Relaxed structures from a DFT study of Pt on Zr's site in HfZrO4 (P-1)

They can include metastable forms and reference structures, such as a clean host or a free molecule. Learned potentials proposed many of the starting structures, and made any amorphous part.

A periodic cell (Hf12O48PtZr11, charge +2, net moment 2 μB), relaxed in HSE06 with forces of up to 0.31 eV/Å left:
72
Lattice="-6.0065 5.1987 -5.2178 -6.0416 -5.2094 -5.2139 -3.3502 0.0228 10.493" pbc="T T T"
O -8.558 -0.942 -7.055
Pt -10.202 0.088 -6.976
Hf -7.354 -2.429 -6.288
O -9.273 1.485 -6.036
O -10.953 -1.063 -5.38
O -6.271 -3.927 -5.051
O -6.268 1.267 -5.131
O -11.58 1.442 -4.905
O -8.124 3.441 -4.498
O -8.107 -1.718 -4.425
Hf -9.801 -2.814 -4.113
Hf -9.829 2.437 -4.038
Zr -6.934 -0.2 -3.721
Zr -12.076 -0.271 -3.626
O -8.646 0.915 -3.426
O -10.481 -1.361 -2.712
O -5.388 -1.356 -2.734
O -5.214 3.902 -2.731
O -10.95 1.36 -2.452
O -5.795 1.388 -2.508
O -5.786 -3.941 -2.361
O -7.648 4.275 -1.865
O -2.57 -0.989 -1.841
O -12.799 -0.917 -1.771
O -7.676 -0.849 -1.818
Zr -9.371 0.237 -1.496
Zr -4.231 0.228 -1.52
Zr -14.478 0.226 -1.446
Hf -6.514 -2.336 -1.104
Hf -6.443 2.839 -1.067
O -8.2 -3.478 -0.778
O -8.171 1.737 -0.786
O -3.023 1.692 -0.775
O -10.011 -1.27 -0.09
O -4.896 -1.251 -0.115
O -5.347 1.332 0.131
O -10.492 1.266 0.154
O -12.341 -1.705 0.823
O -7.188 -1.748 0.814
O -7.186 3.465 0.813
Hf -8.932 -2.834 1.128
Hf -8.918 2.381 1.106
Zr -11.096 -0.24 1.528
Zr -6.024 -0.188 1.538
Zr -0.925 -0.234 1.508
O -7.747 0.87 1.828
O -2.582 0.903 1.827
O -7.753 -4.323 1.876
O -12.848 0.918 1.891
O -9.608 -1.36 2.536
O -4.442 -1.327 2.524
O -9.562 3.843 2.552
O -10.057 -3.882 2.803
O -10.061 1.332 2.765
O -4.899 1.33 2.754
O -6.768 -0.893 3.414
Zr -8.468 0.213 3.736
Zr -3.335 0.228 3.737
Hf -10.631 2.835 4.139
Hf -5.591 -2.368 4.18
Hf -5.542 2.807 4.166
O -7.29 -3.489 4.508
O -7.268 1.706 4.469
O -9.131 -1.262 5.148
O -4.004 -1.264 5.144
O -9.147 3.935 5.15
O -4.458 1.277 5.387
O -6.339 -1.7 6.045
Hf -7.985 2.378 6.329
Hf -8.054 -2.757 6.361
Zr -5.126 -0.222 6.787
O -6.826 0.892 7.092

A periodic cell (Hf12O48PtZr11, charge +2), relaxed in DD-RSH-CAM with forces of up to 0.10 eV/Å left:
72
Lattice="-6.0065 5.1987 -5.2178 -6.0416 -5.2094 -5.2139 -3.3502 0.0228 10.493" pbc="T T T"
O -8.706 -0.849 -7.002
Pt -10.291 0.21 -6.784
Hf -7.375 -2.426 -6.272
Hf -7.346 2.788 -6.337
O -9.091 1.601 -5.982
O -10.893 -1.185 -5.356
O -11.318 1.175 -5.263
O -6.278 -3.906 -5.062
O -6.231 1.272 -5.108
O -8.129 3.463 -4.471
O -8.11 -1.699 -4.432
Hf -9.801 -2.82 -4.094
Hf -9.801 2.386 -4.121
Zr -6.94 -0.187 -3.706
Zr -12.072 -0.244 -3.634
O -8.613 0.927 -3.351
O -10.495 -1.349 -2.708
O -5.403 -1.338 -2.732
O -5.254 3.975 -2.655
O -10.958 1.351 -2.516
O -5.779 1.409 -2.492
O -5.776 -3.91 -2.431
O -7.658 4.269 -1.861
O -12.81 -0.928 -1.799
O -7.691 -0.878 -1.818
O -2.557 -0.931 -1.838
Zr -9.37 0.236 -1.496
Zr -4.225 0.227 -1.512
Zr -14.485 0.216 -1.45
Hf -6.523 -2.333 -1.072
Hf -6.463 2.824 -1.062
O -3.018 1.69 -0.753
O -8.177 -3.506 -0.733
O -8.167 1.712 -0.745
O -10.037 -1.26 -0.077
O -4.933 -1.278 -0.111
O -5.335 1.309 0.149
O -10.498 1.275 0.16
O -7.222 -1.715 0.804
O -12.369 -1.645 0.837
O -7.183 3.495 0.798
Hf -8.942 -2.817 1.138
Hf -8.911 2.392 1.119
Zr -0.932 -0.236 1.509
Zr -11.142 -0.192 1.555
Zr -6.024 -0.205 1.554
O -7.721 -4.283 1.892
O -7.724 0.908 1.88
O -2.563 0.923 1.858
O -12.888 0.97 2.058
O -4.464 -1.336 2.507
O -9.58 3.856 2.543
O -9.717 -1.331 2.557
O -10.031 -3.863 2.812
O -10.042 1.344 2.771
O -4.884 1.339 2.777
O -6.803 -0.923 3.41
Zr -3.334 0.217 3.738
Zr -8.456 0.244 3.754
Hf -5.588 -2.373 4.162
Hf -5.544 2.821 4.176
O -7.247 1.707 4.518
O -7.259 -3.543 4.563
O -9.146 -1.258 5.142
O -4.023 -1.268 5.132
O -9.156 3.946 5.172
O -4.449 1.287 5.401
O -6.346 -1.683 6.034
Hf -8.059 -2.729 6.346
Hf -7.992 2.408 6.35
Zr -5.134 -0.208 6.793
O -6.818 0.929 7.121

A periodic cell (Hf12O48PtZr11, charge +1, net moment 1 μB), relaxed in DD-RSH-CAM with forces of up to 0.24 eV/Å left:
72
Lattice="-6.0065 5.1987 -5.2178 -6.0416 -5.2094 -5.2139 -3.3502 0.0228 10.493" pbc="T T T"
O -8.54 -0.963 -7.073
Pt -10.216 0.041 -7.006
Hf -7.358 -2.43 -6.28
O -9.195 1.445 -6.064
O -10.953 -1.113 -5.414
O -6.253 1.262 -5.105
O -6.262 -3.935 -5.042
O -11.509 1.491 -4.84
O -8.145 3.444 -4.516
O -8.119 -1.711 -4.435
Hf -9.822 -2.798 -4.107
Hf -9.892 2.41 -4.012
Zr -6.942 -0.225 -3.679
Zr -12.045 -0.147 -3.692
O -8.639 0.906 -3.409
O -5.256 3.886 -2.756
O -5.378 -1.37 -2.706
O -10.503 -1.33 -2.739
O -5.778 1.376 -2.483
O -5.779 -3.956 -2.374
O -10.898 1.352 -2.368
O -7.675 4.261 -1.886
O -2.577 -0.996 -1.845
O -12.805 -0.891 -1.802
O -7.671 -0.899 -1.82
Zr -14.462 0.24 -1.454
Zr -9.333 0.226 -1.473
Zr -4.235 0.228 -1.501
Hf -6.448 2.853 -1.058
Hf -6.456 -2.408 -1.013
O -3.022 1.682 -0.757
O -8.176 -3.512 -0.731
O -8.146 1.716 -0.74
O -10.049 -1.262 -0.103
O -4.904 -1.223 -0.089
O -10.455 1.287 0.203
O -5.351 1.337 0.15
O -12.361 -1.678 0.813
O -7.289 -1.617 0.789
O -7.196 3.549 0.78
Hf -8.933 -2.809 1.127
Hf -8.889 2.412 1.122
Zr -11.102 -0.228 1.535
Zr -0.96 -0.237 1.502
Zr -6.052 -0.186 1.552
O -2.594 0.917 1.845
O -7.756 -4.265 1.907
O -12.847 0.913 1.889
O -7.716 0.947 1.897
O -9.609 -1.338 2.536
O -4.487 -1.322 2.535
O -9.572 3.865 2.551
O -10.059 -3.873 2.815
O -10.043 1.344 2.797
O -4.889 1.356 2.776
O -6.792 -0.899 3.422
Zr -3.342 0.242 3.742
Zr -8.47 0.224 3.756
Hf -5.57 2.847 4.148
Hf -5.592 -2.364 4.201
Hf -10.62 2.857 4.159
O -7.284 -3.489 4.535
O -7.267 1.707 4.497
O -4.02 -1.249 5.146
O -9.152 3.94 5.144
O -9.146 -1.264 5.165
O -4.458 1.29 5.394
O -6.345 -1.686 6.054
Hf -7.984 2.374 6.341
Hf -8.064 -2.767 6.382
Zr -5.127 -0.205 6.794
O -6.817 0.906 7.118

A periodic cell (Hf12O48PtZr11), relaxed in DD-RSH-CAM with forces of up to 0.21 eV/Å left:
72
Lattice="-6.0065 5.1987 -5.2178 -6.0416 -5.2094 -5.2139 -3.3502 0.0228 10.493" pbc="T T T"
O -8.506 -0.912 -7.042
Pt -10.184 0.087 -6.986
Hf -7.36 -2.414 -6.284
Hf -7.425 2.752 -6.324
O -9.177 1.587 -6.036
O -10.937 -1.101 -5.388
O -6.241 1.251 -5.099
O -6.262 -3.939 -5.047
O -11.556 1.474 -4.842
O -8.143 3.457 -4.479
O -8.105 -1.721 -4.42
Hf -9.818 -2.789 -4.105
Hf -9.858 2.342 -4.109
Zr -12.049 -0.153 -3.677
Zr -6.938 -0.225 -3.68
O -8.615 0.899 -3.356
O -5.371 -1.358 -2.721
O -10.501 -1.339 -2.724
O -5.244 3.897 -2.742
O -5.788 1.385 -2.48
O -5.768 -3.936 -2.386
O -10.9 1.327 -2.38
O -7.658 4.277 -1.869
O -12.818 -0.904 -1.79
O -7.662 -0.906 -1.812
O -2.565 -0.921 -1.837
Zr -9.319 0.234 -1.468
Zr -4.236 0.241 -1.508
Zr -14.499 0.208 -1.448
Hf -6.43 2.873 -1.051
Hf -6.446 -2.413 -1.026
O -3.036 1.717 -0.77
O -8.185 -3.51 -0.743
O -8.133 1.723 -0.73
O -10.047 -1.265 -0.094
O -4.926 -1.209 -0.107
O -10.454 1.28 0.2
O -5.345 1.344 0.154
O -12.361 -1.677 0.819
O -7.29 -1.632 0.792
O -7.195 3.543 0.792
Hf -8.929 -2.822 1.126
Hf -8.893 2.409 1.132
Zr -11.101 -0.231 1.548
Zr -6.036 -0.208 1.544
Zr -0.936 -0.241 1.504
O -2.592 0.91 1.833
O -7.776 -4.293 1.906
O -12.829 0.927 1.898
O -7.708 0.941 1.896
O -9.596 -1.346 2.531
O -4.485 -1.346 2.506
O -9.603 3.853 2.535
O -10.07 -3.867 2.816
O -10.033 1.329 2.788
O -4.889 1.35 2.772
O -6.786 -0.905 3.421
Zr -3.343 0.228 3.725
Zr -8.468 0.23 3.756
Hf -5.587 -2.38 4.177
Hf -5.565 2.841 4.153
O -7.288 -3.506 4.527
O -7.259 1.708 4.494
O -4.021 -1.257 5.126
O -9.179 3.923 5.148
O -9.139 -1.271 5.156
O -4.459 1.284 5.39
O -6.34 -1.695 6.049
Hf -8.01 2.391 6.334
Hf -8.055 -2.773 6.38
Zr -5.138 -0.207 6.79
O -6.834 0.914 7.101

A periodic cell (Hf12O48PtZr11, charge -1, net moment 1 μB), relaxed in DD-RSH-CAM with forces of up to 0.22 eV/Å left:
72
Lattice="-6.0065 5.1987 -5.2178 -6.0416 -5.2094 -5.2139 -3.3502 0.0228 10.493" pbc="T T T"
O -8.469 -0.915 -7.036
Pt -10.182 0.072 -6.987
Hf -7.351 -2.41 -6.281
Hf -7.407 2.79 -6.295
O -9.078 1.76 -5.951
O -10.947 -1.165 -5.389
O -6.255 -3.935 -5.059
O -6.239 1.248 -5.088
O -11.527 1.463 -4.85
O -8.109 -1.722 -4.422
O -8.123 3.53 -4.44
Hf -9.834 -2.783 -4.118
Hf -9.811 2.359 -4.124
Zr -12.041 -0.163 -3.701
Zr -6.929 -0.24 -3.665
O -8.597 0.901 -3.341
O -5.469 3.714 -2.816
O -5.357 -1.391 -2.713
O -10.495 -1.331 -2.722
O -5.798 1.275 -2.452
O -5.801 -3.943 -2.409
O -10.895 1.324 -2.381
O -12.808 -0.895 -1.801
O -7.668 -0.933 -1.811
O -2.536 -0.884 -1.842
O -7.696 4.299 -1.82
Zr -14.496 0.212 -1.46
Zr -9.327 0.226 -1.469
Zr -4.232 0.229 -1.496
Hf -6.448 2.855 -1.079
Hf -6.431 -2.434 -1.029
O -3.035 1.72 -0.774
O -8.187 -3.501 -0.736
O -8.143 1.712 -0.732
O -10.057 -1.266 -0.089
O -4.926 -1.212 -0.104
O -10.457 1.28 0.2
O -5.348 1.327 0.156
O -12.381 -1.679 0.828
O -7.281 -1.637 0.793
O -7.202 3.533 0.792
Hf -8.923 -2.814 1.125
Hf -8.899 2.41 1.132
Zr -6.036 -0.21 1.539
Zr -0.917 -0.23 1.53
Zr -11.12 -0.228 1.563
O -2.608 0.932 1.849
O -7.765 -4.29 1.89
O -7.713 0.933 1.885
O -12.793 0.951 1.888
O -9.571 -1.337 2.53
O -4.491 -1.332 2.51
O -9.588 3.877 2.507
O -10.061 -3.853 2.803
O -10.021 1.351 2.795
O -4.913 1.364 2.77
O -6.786 -0.902 3.422
Zr -3.348 0.24 3.722
Zr -8.472 0.23 3.75
Hf -5.582 -2.381 4.171
Hf -5.576 2.847 4.156
O -7.287 -3.5 4.511
O -7.264 1.711 4.476
O -4.029 -1.257 5.121
O -9.15 3.949 5.117
O -9.134 -1.267 5.165
O -4.464 1.292 5.39
O -6.345 -1.689 6.043
Hf -8.041 2.373 6.337
Hf -8.044 -2.804 6.39
Zr -5.141 -0.206 6.781
O -6.839 0.915 7.098

A periodic cell (Hf12O48PtZr11, charge -2), relaxed in DD-RSH-CAM with forces of up to 0.12 eV/Å left:
72
Lattice="-6.0065 5.1987 -5.2178 -6.0416 -5.2094 -5.2139 -3.3502 0.0228 10.493" pbc="T T T"
O -8.474 -0.804 -6.901
Hf -7.355 -2.39 -6.289
Hf -7.317 2.857 -6.302
O -9.054 1.902 -6.057
Pt -9.949 0.16 -5.925
O -10.99 -1.431 -5.276
O -6.254 -3.952 -5.167
O -6.247 1.265 -5.084
O -11.397 1.266 -5.029
O -8.079 -1.779 -4.362
O -8.079 3.531 -4.429
Hf -9.822 -2.852 -4.094
Hf -9.739 2.405 -4.121
Zr -12.052 -0.254 -3.657
Zr -6.907 -0.246 -3.662
O -8.535 0.954 -3.311
O -5.508 3.687 -2.806
O -10.47 -1.353 -2.692
O -5.301 -1.328 -2.705
O -6.038 -3.732 -2.644
O -10.898 1.321 -2.438
O -5.788 1.259 -2.438
O -12.779 -0.88 -1.769
O -7.653 -0.924 -1.794
O -2.478 -0.833 -1.821
O -7.675 4.309 -1.776
Zr -9.353 0.212 -1.468
Zr -4.223 0.199 -1.488
Zr -14.495 0.254 -1.486
Hf -6.435 -2.449 -1.113
Hf -6.461 2.813 -1.111
O -8.201 -3.486 -0.758
O -3.042 1.733 -0.782
O -8.158 1.687 -0.727
O -10.046 -1.271 -0.078
O -4.908 -1.292 -0.1
O -5.342 1.222 0.16
O -10.477 1.279 0.167
O -7.225 -1.726 0.822
O -7.232 3.496 0.819
O -12.347 -1.751 0.877
Hf -8.944 -2.791 1.125
Hf -8.923 2.384 1.124
Zr -6.038 -0.244 1.536
Zr -11.284 -0.16 1.636
Zr -0.823 -0.184 1.574
O -12.87 0.917 1.662
O -7.742 -4.314 1.84
O -2.651 0.832 1.832
O -7.735 0.885 1.859
O -4.476 -1.361 2.507
O -9.569 3.889 2.51
O -9.596 -1.336 2.558
O -10.053 -3.831 2.754
O -10.02 1.386 2.789
O -4.922 1.355 2.777
O -6.763 -0.869 3.44
Zr -8.483 0.226 3.746
Zr -3.337 0.228 3.725
Hf -5.588 -2.388 4.173
Hf -5.563 2.824 4.192
O -7.327 -3.416 4.399
O -7.282 1.727 4.463
O -4.02 -1.261 5.12
O -9.089 3.966 5.121
O -9.15 -1.241 5.166
O -4.467 1.284 5.379
O -6.33 -1.687 6.045
Hf -8.067 -2.83 6.378
Hf -8.045 2.388 6.369
Zr -5.151 -0.203 6.771
O -6.844 0.904 7.097

A periodic cell (Hf12O48PtZr11, charge -3, net moment 1 μB), relaxed in DD-RSH-CAM with forces of up to 0.13 eV/Å left:
72
Lattice="-6.0065 5.1987 -5.2178 -6.0416 -5.2094 -5.2139 -3.3502 0.0228 10.493" pbc="T T T"
O -8.396 -0.923 -7.025
Hf -7.328 -2.409 -6.297
Hf -7.33 2.854 -6.287
O -9.051 1.916 -6.037
Pt -9.951 0.114 -5.842
O -6.228 -3.979 -5.157
O -11.037 -1.484 -5.203
O -6.242 1.256 -5.078
O -11.606 1.452 -4.902
O -8.056 -1.795 -4.358
O -8.078 3.537 -4.422
Hf -9.762 2.363 -4.153
Hf -9.815 -2.845 -4.087
Zr -12.024 -0.217 -3.688
Zr -6.908 -0.25 -3.655
O -8.506 0.977 -3.277
O -5.508 3.681 -2.795
O -10.45 -1.35 -2.676
O -5.293 -1.33 -2.705
O -6.032 -3.736 -2.64
O -10.886 1.299 -2.417
O -5.78 1.258 -2.43
O -12.772 -0.879 -1.788
O -7.654 -0.918 -1.801
O -2.478 -0.832 -1.821
O -7.675 4.312 -1.77
Zr -14.483 0.242 -1.489
Zr -9.346 0.211 -1.456
Zr -4.221 0.203 -1.479
Hf -6.434 -2.452 -1.103
Hf -6.469 2.812 -1.094
O -8.223 -3.47 -0.775
O -3.034 1.725 -0.769
O -8.14 1.677 -0.703
O -10.064 -1.267 -0.069
O -4.9 -1.271 -0.107
O -5.341 1.213 0.165
O -10.46 1.292 0.168
O -12.364 -1.75 0.847
O -7.272 -1.648 0.795
O -7.272 3.537 0.811
Hf -8.93 -2.791 1.121
Hf -8.917 2.386 1.136
Zr -6.033 -0.248 1.535
Zr -11.274 -0.189 1.634
Zr -0.823 -0.197 1.577
O -12.852 0.914 1.651
O -7.766 -4.314 1.849
O -2.649 0.823 1.835
O -7.712 0.918 1.882
O -4.482 -1.376 2.507
O -9.492 -1.348 2.543
O -9.574 3.886 2.517
O -10.061 -3.841 2.759
O -10.017 1.374 2.799
O -4.917 1.358 2.777
O -6.747 -0.866 3.448
Zr -8.476 0.216 3.746
Zr -3.34 0.229 3.724
Hf -5.577 -2.393 4.173
Hf -5.565 2.829 4.184
O -7.32 -3.417 4.394
O -7.279 1.722 4.465
O -4.022 -1.255 5.12
O -9.081 3.951 5.125
O -9.139 -1.25 5.167
O -4.472 1.284 5.382
O -6.325 -1.691 6.049
Hf -8.06 -2.84 6.385
Hf -8.045 2.384 6.37
Zr -5.149 -0.203 6.772
O -6.838 0.906 7.097

A periodic cell (Hf12O48PtZr11, charge -4), relaxed in DD-RSH-CAM with forces of up to 0.24 eV/Å left:
72
Lattice="-6.0065 5.1987 -5.2178 -6.0416 -5.2094 -5.2139 -3.3502 0.0228 10.493" pbc="T T T"
Pt -9.512 1.166 -7.432
O -8.441 -1.07 -7.137
Hf -7.353 -2.419 -6.316
Hf -7.364 2.818 -6.263
O -8.909 1.703 -5.694
O -6.286 -3.987 -5.193
O -11.022 -1.402 -5.153
O -6.217 1.239 -5.034
O -11.473 1.394 -4.887
O -8.107 -1.735 -4.395
O -8.096 3.544 -4.375
Hf -9.842 -2.796 -4.114
Hf -9.808 2.363 -4.037
Zr -12.01 -0.218 -3.695
Zr -6.926 -0.244 -3.638
O -8.583 0.903 -3.252
O -5.501 3.701 -2.785
O -6.17 -3.698 -2.674
O -10.448 -1.331 -2.651
O -5.335 -1.293 -2.71
O -10.895 1.323 -2.371
O -5.786 1.291 -2.417
O -2.494 -0.856 -1.798
O -12.76 -0.861 -1.741
O -7.641 -0.922 -1.749
O -7.661 4.335 -1.744
Zr -14.471 0.238 -1.46
Zr -4.234 0.198 -1.484
Zr -9.329 0.211 -1.41
Hf -6.398 -2.479 -1.076
Hf -6.412 2.867 -1.048
O -3.046 1.702 -0.763
O -8.191 -3.476 -0.745
O -8.147 1.716 -0.708
O -10.037 -1.286 -0.07
O -4.869 -1.283 -0.093
O -5.351 1.222 0.154
O -10.481 1.289 0.216
O -7.222 -1.695 0.836
O -7.271 3.537 0.845
O -12.3 -1.86 0.851
Hf -8.915 -2.81 1.138
O -13.195 0.57 1.188
Hf -8.913 2.392 1.154
Zr -6.023 -0.228 1.538
Zr -11.286 -0.264 1.616
Zr -0.831 -0.195 1.562
O -7.771 -4.348 1.841
O -2.677 0.838 1.837
O -7.686 0.902 1.847
O -9.466 -1.339 2.526
O -4.476 -1.345 2.549
O -9.582 3.9 2.512
O -10.069 -3.847 2.738
O -9.894 1.39 2.84
O -4.925 1.374 2.766
O -6.71 -0.814 3.456
Zr -3.325 0.24 3.722
Zr -8.459 0.22 3.752
Hf -5.589 -2.372 4.181
Hf -5.558 2.818 4.177
O -7.395 -3.295 4.277
O -7.281 1.728 4.461
O -4.022 -1.259 5.14
O -9.109 3.916 5.117
O -9.171 -1.249 5.17
O -4.455 1.266 5.368
O -6.345 -1.693 6.027
Hf -8.093 -2.808 6.33
Hf -8.046 2.389 6.388
Zr -5.137 -0.212 6.785
O -6.848 0.877 7.1

A periodic cell (Hf12O48PtZr11, charge +2, net moment 2 μB), relaxed in DD-RSH-CAM:
72
Lattice="-6.0065 5.1987 -5.2178 -6.0416 -5.2094 -5.2139 -3.3502 0.0228 10.493" pbc="T T T"
O -8.667 -0.99 -7.037
Pt -10.268 0.041 -7.035
Hf -7.276 -2.537 -6.243
O -9.215 1.453 -6.087
O -10.971 -1.095 -5.439
O -6.252 1.248 -5.123
O -6.258 -3.936 -5.046
O -11.508 1.488 -4.856
O -8.123 -1.681 -4.502
O -8.15 3.441 -4.533
Hf -9.815 -2.79 -4.123
Hf -9.9 2.414 -4.019
Zr -12.036 -0.15 -3.705
Zr -6.932 -0.226 -3.688
O -8.632 0.909 -3.433
O -10.491 -1.333 -2.76
O -5.28 3.885 -2.763
O -5.373 -1.382 -2.709
O -5.775 1.369 -2.499
O -5.77 -3.965 -2.37
O -10.896 1.351 -2.387
O -2.574 -1.008 -1.855
O -7.675 -0.912 -1.851
O -7.687 4.254 -1.9
O -12.778 -0.901 -1.79
Zr -14.43 0.206 -1.459
Zr -9.325 0.22 -1.511
Zr -4.23 0.216 -1.515
Hf -6.457 2.844 -1.068
Hf -6.466 -2.403 -1.011
O -8.139 1.705 -0.753
O -3.003 1.688 -0.789
O -8.176 -3.516 -0.728
O -10.044 -1.257 -0.114
O -4.911 -1.222 -0.094
O -5.334 1.345 0.137
O -10.45 1.285 0.174
O -7.3 -1.616 0.783
O -7.191 3.537 0.776
O -12.338 -1.691 0.884
Hf -8.927 -2.824 1.13
Hf -8.878 2.416 1.104
Zr -0.984 -0.26 1.493
Zr -11.065 -0.191 1.468
Zr -6.052 -0.183 1.538
O -2.586 0.934 1.832
O -7.745 -4.282 1.901
O -12.85 0.888 1.872
O -7.731 0.938 1.893
O -4.493 -1.317 2.527
O -9.562 3.838 2.545
O -9.681 -1.357 2.557
O -10.04 -3.913 2.814
O -10.08 1.304 2.788
O -4.889 1.354 2.768
O -6.8 -0.905 3.408
Zr -3.341 0.24 3.737
Zr -8.464 0.22 3.751
Hf -10.614 2.848 4.147
Hf -5.551 2.824 4.145
Hf -5.592 -2.364 4.18
O -7.282 -3.495 4.524
O -7.259 1.713 4.493
O -4.016 -1.251 5.135
O -9.148 3.93 5.141
O -9.125 -1.281 5.161
O -4.455 1.29 5.395
O -6.33 -1.702 6.047
Hf -7.985 2.356 6.332
Hf -8.034 -2.759 6.376
Zr -5.122 -0.218 6.786
O -6.819 0.885 7.102

A periodic cell (Hf12O48PtZr11, charge +2, net moment 2 μB), relaxed in HSE06 with forces of up to 0.12 eV/Å left:
72
Lattice="-6.0065 5.1987 -5.2178 -6.0416 -5.2094 -5.2139 -3.3502 0.0228 10.493" pbc="T T T"
O -8.638 -0.959 -7.035
Pt -10.234 0.055 -7.012
Hf -7.292 -2.516 -6.257
O -9.212 1.465 -6.082
O -10.948 -1.093 -5.425
O -6.276 -3.935 -5.053
O -6.258 1.249 -5.129
O -11.521 1.475 -4.872
O -8.117 -1.699 -4.479
O -8.141 3.427 -4.51
Hf -9.822 -2.792 -4.127
Hf -9.907 2.413 -4.034
Zr -12.036 -0.151 -3.698
Zr -6.929 -0.222 -3.692
O -8.647 0.893 -3.457
O -10.477 -1.335 -2.751
O -5.365 -1.387 -2.704
O -5.25 3.886 -2.741
O -5.792 1.376 -2.508
O -5.765 -3.974 -2.371
O -10.912 1.353 -2.399
O -7.669 4.276 -1.878
O -2.569 -0.999 -1.831
O -12.763 -0.877 -1.761
O -7.66 -0.89 -1.832
Zr -14.443 0.208 -1.456
Zr -9.335 0.218 -1.509
Zr -4.242 0.213 -1.519
Hf -6.454 2.843 -1.067
Hf -6.466 -2.404 -1.014
O -8.19 -3.496 -0.754
O -8.154 1.726 -0.777
O -3.024 1.708 -0.816
O -10.03 -1.261 -0.106
O -4.903 -1.224 -0.089
O -5.348 1.339 0.127
O -10.464 1.283 0.164
O -7.289 -1.635 0.804
O -7.172 3.513 0.8
O -12.325 -1.715 0.901
Hf -8.933 -2.826 1.128
Hf -8.884 2.415 1.103
Zr -0.975 -0.258 1.495
Zr -11.059 -0.197 1.479
Zr -6.048 -0.184 1.54
O -12.856 0.876 1.846
O -2.599 0.919 1.809
O -7.768 -4.308 1.878
O -7.748 0.917 1.87
O -4.477 -1.321 2.532
O -9.654 -1.359 2.564
O -9.55 3.834 2.557
O -10.062 -3.907 2.804
O -10.089 1.31 2.78
O -4.904 1.358 2.757
O -6.779 -0.882 3.434
Zr -3.348 0.239 3.732
Zr -8.467 0.219 3.75
Hf -5.546 2.823 4.146
Hf -5.586 -2.366 4.182
Hf -10.617 2.837 4.156
O -7.3 -3.47 4.498
O -7.271 1.736 4.472
O -4.003 -1.249 5.143
O -9.121 -1.275 5.167
O -9.138 3.931 5.155
O -4.469 1.286 5.383
O -6.317 -1.726 6.069
Hf -7.985 2.359 6.332
Hf -8.042 -2.759 6.371
Zr -5.117 -0.221 6.788
O -6.839 0.857 7.077

A periodic cell (Hf12O48PtZr11, charge +2, net moment 2 μB), relaxed in DD-RSH-CAM with forces of up to 0.24 eV/Å left:
72
Lattice="-6.0065 5.1987 -5.2178 -6.0416 -5.2094 -5.2139 -3.3502 0.0228 10.493" pbc="T T T"
O -8.552 -0.956 -7.072
Pt -10.228 0.05 -6.997
Hf -7.359 -2.426 -6.292
O -9.252 1.458 -6.03
O -10.984 -1.081 -5.403
O -6.256 1.271 -5.125
O -6.253 -3.93 -5.039
O -11.561 1.446 -4.88
O -8.122 3.457 -4.514
O -8.117 -1.707 -4.441
Hf -9.795 -2.825 -4.108
Hf -9.818 2.469 -4.01
Zr -6.941 -0.203 -3.72
Zr -12.086 -0.278 -3.635
O -8.641 0.928 -3.434
O -5.245 3.888 -2.754
O -10.498 -1.358 -2.727
O -5.401 -1.354 -2.739
O -5.778 1.372 -2.498
O -10.928 1.365 -2.439
O -5.787 -3.943 -2.348
O -2.577 -1.014 -1.857
O -7.663 4.256 -1.882
O -12.812 -0.934 -1.795
O -7.696 -0.868 -1.845
Zr -14.466 0.242 -1.451
Zr -9.374 0.235 -1.498
Zr -4.222 0.222 -1.515
Hf -6.522 -2.336 -1.105
Hf -6.456 2.829 -1.071
O -8.189 -3.491 -0.757
O -8.167 1.71 -0.769
O -3.012 1.67 -0.756
O -10.031 -1.268 -0.101
O -4.899 -1.266 -0.118
O -5.338 1.324 0.138
O -10.481 1.269 0.166
O -12.355 -1.693 0.808
O -7.216 -1.699 0.784
O -7.203 3.482 0.791
Hf -8.923 -2.824 1.128
Hf -8.917 2.381 1.105
Zr -11.112 -0.241 1.531
Zr -6.037 -0.187 1.541
Zr -0.929 -0.227 1.51
O -2.572 0.913 1.848
O -7.726 -4.291 1.893
O -12.854 0.915 1.899
O -7.727 0.901 1.858
O -9.612 -1.347 2.523
O -4.455 -1.314 2.525
O -9.566 3.855 2.543
O -10.038 -3.879 2.811
O -10.042 1.342 2.774
O -4.883 1.331 2.767
O -6.783 -0.91 3.395
Zr -8.463 0.211 3.736
Zr -3.33 0.23 3.742
Hf -10.598 2.857 4.14
Hf -5.595 -2.368 4.183
Hf -5.548 2.806 4.165
O -7.278 -3.499 4.526
O -7.257 1.683 4.492
O -9.147 -1.26 5.143
O -4.018 -1.263 5.14
O -9.142 3.945 5.138
O -4.447 1.279 5.394
O -6.349 -1.68 6.032
Hf -7.979 2.367 6.335
Hf -8.053 -2.759 6.365
Zr -5.124 -0.219 6.788
O -6.806 0.906 7.12
